Computed values

[HSE06] Au₂SbAsS₄ (P1): calculated band gap = 1.42 eV
[r2SCAN] PtPdMg₂Sr₂Si₄ (C222), +0.75% biaxial strain in the (100) plane: longest center-to-vertex distance in the Mg coordination polyhedron = 2.627 angstrom, perpendicular strain ε⊥ along the (100) normal = -0.523 %
[rVV10] Bi2OS2 (P4/nmm): lowest optical phonon frequency at Γ (imaginary shown as negative) = 23.91 1/cm
[HSE06] TaLaCa₂O₆ (R-3), at 10 GPa: calculated band gap = 5.36 eV
[HSE06] LuAu4Sn (P6/mmm): calculated band gap = 0.00 eV
[r2SCAN] GaBNP (Pmc21), -2.4% uniaxial strain along [100]: longest center-to-vertex distance in the B coordination polyhedron = 1.675 angstrom, mean transverse normal strain = 0.394 %
[PBEsol] Be₄SeO₇ (F-43m) (remark: without LO-TO splitting): highest phonon wavenumber at q = 0 (without LO–TO splitting) = 1047 1/cm
[PBEsol] Ca₂CN₂Cl₂ (C2/m) (remark: without LO-TO splitting): highest phonon wavenumber at q = 0 (without LO–TO splitting) = 2061 1/cm
[r2SCAN+SOC] Be₃Mg₃Se₄Te₂ (P3m1): E_form = -0.92 eV per atom
[PBEsol] IrBaCsH₆ (F-43m): Poisson's ratio (Voigt–Reuss–Hill average) = 0.366, longitudinal sound speed in the polycrystalline material = 2.790 km s⁻¹, transverse sound velocity vt of the polycrystalline aggregate = 1.284 km s⁻¹, Debye temperature ΘD from the average sound velocity = 172.0 K
[r2SCAN+SOC] Mo2Ru2CN (Imm2): electronic DOS in a window of about ±0.2 eV centered on the Fermi energy = 0.648 states/eV per atom
[r2SCAN] Al₂Ga₂BAs₅ (R3m): electron effective mass = 0.10 mₑ
[rev-vdW-DF2] GaLiSeS (I2₁2₁2₁): E_form = -1.02 eV per atom
[PET-OMat-S (machine-learned potential)] Ti2PdAu (Fm-3m): lowest optical phonon frequency at Γ (imaginary shown as negative) = 35.14 1/cm
[r2SCAN] SnCdNa₂Se₄ (I-4): lowest optical phonon frequency at Γ (imaginary shown as negative) = 46.03 1/cm, average ε∞ = 4.807, direction-averaged n(0) = 2.192
[PBEsol] PbSnAg₂Br₆ (Cm), +2% biaxial strain in the (001) plane (remark: without LO-TO splitting): highest phonon wavenumber at q = 0 (without LO–TO splitting) = 157 1/cm